Q: What does r2SCAN molecular dynamics give for the recoil ejection of SO3 from the surface of monolayer of MoS2, then modified (S replaced by 2 O: 5.7 per nm²) (kick along the outward normal to the group SO3 as a whole with ligands that it shared with its neighbours, which has 1 S-O and 1 O-Mo bonds to the surface and whose S lies 0.71 Å below the highest atom, 1.40 nm² cell at 0 K) (remark: not checked against measurements)?
A: The outward kinetic energy left to the SO3 once it has escaped (estimated after a recoil of 2.923 eV) is 0.89 eV and the outward kinetic energy left to the SO3 once it has escaped (estimated after a recoil of 4.871 eV) is 2.71 eV.